When TlSe-type GaInTe$_2$ is calculated with r2SCAN+rVV10, the modulus of rigidity is 16.7 GPa and the Young's modulus (Y) is 41 GPa.
We ran DFT (r2SCAN) on cubic Cu$_4$InSc [F-43m, cubic] and found that its modulus of rigidity is 68 GPa and its Young's modulus (Y) is 173 GPa.
When Pd3Sn7Sb2 [P3m1] (no spin) is calculated with DFT (r2SCAN), the modulus of rigidity is 23 GPa and the Young's modulus (Y) is 62 GPa.
When orthorhombic O$_{13}$U$_5$ [Pmmm, orthorhombic] is calculated with r2SCAN+U, the modulus of rigidity is 48 GPa and the Young's modulus (Y) is 131 GPa.
We ran DFT (r2SCAN) on orthorhombic AgAu$_2$Gd$_2$ [Immm, orthorhombic] and found that its modulus of rigidity is 27 GPa and its Young's modulus (Y) is 73 GPa.
We ran DFT (r2SCAN) on tetragonal B$_2$Fe$_2$Sc [I4/mmm, tetragonal] and found that its modulus of rigidity is 75 GPa and its Young's modulus (Y) is 202 GPa.
When trigonal FeGeMn [P-3m1, trigonal] is calculated with DFT (r2SCAN), the modulus of rigidity is 56 GPa and the Young's modulus (Y) is 141 GPa.
We ran DFT (r2SCAN) on C15 EuIr$_2$ and found that its modulus of rigidity is 68 GPa and its Young's modulus (Y) is 182 GPa.
We ran DFT (r2SCAN) on NaLi4F5 [R-3m] and found that its modulus of rigidity is 48 GPa and its Young's modulus (Y) is 117 GPa.
When rhombohedral HoSe$_2$Th [R-3m, rhombohedral] is calculated with DFT (r2SCAN), the modulus of rigidity is 42.3 GPa and the Young's modulus (Y) is 110 GPa.
We ran r2SCAN+rVV10 on monoclinic AgHgO$_2$Tl [C2/c, monoclinic] (spin-paired calculation) and found that its modulus of rigidity is 12 GPa and its Young's modulus (Y) is 32 GPa.
We ran DFT (r2SCAN) on LaRuRhAs2 [I-4m2] and found that its modulus of rigidity is 41 GPa and its Young's modulus (Y) is 111 GPa.
When tetragonal BeC$_2$O$_4$ [I4/mcm, tetragonal] is calculated with r2SCAN+rVV10, the modulus of rigidity is 17 GPa and the Young's modulus (Y) is 45 GPa.
We ran DFT (r2SCAN) on tetragonal calcium tetrafluoroberyllate (CaBeF$_4$) [I4$_1$/a, tetragonal] and found that its modulus of rigidity is 46 GPa and its Young's modulus (Y) is 118 GPa.
We ran DFT (r2SCAN) on hexagonal BeSiY [P6$_3$/mmc, hexagonal] and found that its modulus of rigidity is 89 GPa and its Young's modulus (Y) is 205 GPa.
When hexagonal BaBiCs [P6$_3$/mmc, hexagonal] is calculated with r2SCAN+rVV10, the modulus of rigidity is 15.5 GPa and the Young's modulus (Y) is 37.7 GPa.
When tetragonal yttrium tetraboride (YB$_4$) [P4/mbm, tetragonal] (spin-paired calculation) is calculated with DFT (r2SCAN), the modulus of rigidity is 149 GPa and the Young's modulus (Y) is 352 GPa. Measurements on YB4 (P4/mbm) find a Young's modulus of 350 GPa.
When GdPtAl2 [Cmcm] is calculated with DFT (r2SCAN), the modulus of rigidity is 55 GPa and the Young's modulus (Y) is 139 GPa.
When trigonal As$_2$MnNi [P-3m1, trigonal] is calculated with DFT (r2SCAN), the modulus of rigidity is 50 GPa and the Young's modulus (Y) is 126 GPa.
When YPdSb [P63mc] is calculated with DFT (r2SCAN), the modulus of rigidity is 44 GPa and the Young's modulus (Y) is 115 GPa.
We ran DFT (r2SCAN) on hexagonal AuInLu [P-62m, hexagonal] (spin-paired calculation) and found that its modulus of rigidity is 45 GPa and its Young's modulus (Y) is 117 GPa.
We ran DFT (r2SCAN) on γ-indium sesquiselenide [P6$_1$, hexagonal] and found that its modulus of rigidity is 13 GPa and its Young's modulus (Y) is 33 GPa.
We ran DFT (r2SCAN) on cubic HfMgPt$_2$ [Fm-3m, cubic] and found that its modulus of rigidity is 43 GPa and its Young's modulus (Y) is 119 GPa.
When orthorhombic Eu$_2$Si [Pnma, orthorhombic] is calculated with DFT (r2SCAN), the modulus of rigidity is 16 GPa and the Young's modulus (Y) is 41 GPa.